First-principles data

* T-phase (P42/nmc) Hf$_{0.5}$Zr$_{0.5}$O$_2$ (001) film with 6 layers of metal ions and vacuum on both sides, Miller indices referred to a 3.6 × 3.6 × 5.2 Å cell, alternating Hf and Zr planes, 4 H$_2$O adsorbed per 26 Å² cell on each surface: PBEsol on r2SCAN+rVV10 geometries (remark: not checked against measurements; it may have no barrier to the lower form; only metastable) E$_{rel}$ w.r.t. monoclinic P21/c bulk and H$_2$O(g) at 0 K -157.1 meV per cation
* substrate-free ZrO$_2$ film with a thickness of 8 cation layers, cut parallel to the (101) plane of the polar Pca21 crystal, c as the polar axis, uptake of 4 H$_2$O per surface plus transfer of 1 H⁺ from the positive to the negative surface, cell area 37 Å²: one-shot HSE06 on r2SCAN+rVV10 orbitals and geometries (remark: not checked against measurements) E$_{rel}$ w.r.t. monoclinic P21/c bulk and H$_2$O(g) at 0 K -24.7 meV per cation